Q: What does r2SCAN give for tetragonal Ni₉CoV₂ (No. 123)?
A: The E_form is -0.11 eV atom⁻¹.

Q: What does r2SCAN give for triclinic Fe₁₃Si₂ (No. 2)?
A: The E_form is -0.12 eV atom⁻¹.

Q: What does r2SCAN give for orthorhombic Cu₂RuSc₃ (No. 65)?
A: The E_form is -0.41 eV atom⁻¹.

Q: What does r2SCAN give for orthorhombic SnSrBaO₄ (No. 63)?
A: The E_form is -2.61 eV atom⁻¹.